DFT results

HISS predicts that a MnCo5Ga2(100) slab [I4/mmm, tetragonal] (4.0 Å thick film) has a DOS within ~0.2 eV of EF of 0.235 states/eV per atom, a spin polarization near the Fermi level of 42.92 % and a highest spin magnetic moment among all atomic sites of 4.224 μB.

DFT (PBEsol) predicts that a Sc5FeZn4(110) slab [P4/mmm, tetragonal] (6.8 Å thick film) has a DOS within ~0.2 eV of EF of 1.069 states/eV per atom, a spin polarization near the Fermi level of -14.86 % and a highest spin magnetic moment among all atomic sites of 1.250 μB.

HSE06 hybrid DFT gives a NbRhNi(100) slab [Amm2, orthorhombic] (17.3 Å thick film) a DOS within ~0.2 eV of EF of 0.404 states/eV per atom.

r2SCAN meta-GGA predicts that LaZn5Ga2 [Immm, orthorhombic] has a DOS within ~0.2 eV of EF of 0.275 states/eV per atom.

DFT (PBEsol) gives NiAlP [F-43m] a DOS within ~0.2 eV of EF of 0.184 states/eV per atom, an average Fermi velocity of 4.935 10⁵ m/s, a Voigt–Reuss–Hill shear modulus of 48.29 GPa, a modulus of elasticity (Hill average) of 130.6 GPa, an elastic stiffness constant C11 of 181.7 GPa and an elastic stiffness constant C12 of 130.2 GPa.

HSEsol gives a (010) thin film of Mg2CuNiGe2 (t_film ≈ 12 Å, surface ∥ parent {001}_tet) a DOS within ~0.2 eV of EF of 0.422 states/eV per atom.

HSE06 hybrid DFT predicts that an YTiGe(100) slab [I4/mmm, tetragonal] (4.0 Å thick film) has a DOS within ~0.2 eV of EF of 0.361 states/eV per atom, a spin polarization near the Fermi level of 71.68 % and a highest spin magnetic moment among all atomic sites of 1.319 μB.

r2SCAN meta-GGA predicts that Sc2AsSe [R-3m] has a DOS within ~0.2 eV of EF of 0.416 states/eV per atom and an average Fermi velocity of 5.600 10⁵ m/s.

DFT-LDA gives the (010) surface of Zr2NiGe2 [C2/m] (7.9 Å film) a DOS within ~0.2 eV of EF of 0.814 states/eV per atom.

DFT (PBEsol) predicts that a Co4NiCu(11-20) slab [P3m1, trigonal] (7.4 Å thick film) has a DOS within ~0.2 eV of EF of 1.115 states/eV per atom, a spin polarization near the Fermi level of -74.20 % and a highest spin magnetic moment among all atomic sites of 1.932 μB.

N12 gives a CaPt2AlSi(100) slab [P4/nmm, tetragonal] (4.1 Å thick film) (remark: doubtful) a DOS within ~0.2 eV of EF of 0.419 states/eV per atom.

r2SCAN meta-GGA predicts that a Ti3B3N(001) slab [Cmcm, orthorhombic] (4.5 Å thick film) has a DOS within ~0.2 eV of EF of 0.506 states/eV per atom.